Calculated properties

With hybrid DFT (HSE06), we obtain for a defect pair of a substitutional P impurity at the N site and a substitutional Li impurity at the Ga site in GaN (charge -1, spin 1/2, about C3v symmetry, nucleus: Ga with 4 N at 1.90 to 1.97 Å and 1 Li at 2.69 Å, 4.7 Å from the atom with the most spin, mean of 3 alike) (remark: the isotropic part lacks core polarization) a gallium-69 contact hyperfine constant of -1.20 MHz and an axial hyperfine coupling constant b of ⁶⁹Ga (with A∥ = a + 2b) of 3.06 MHz.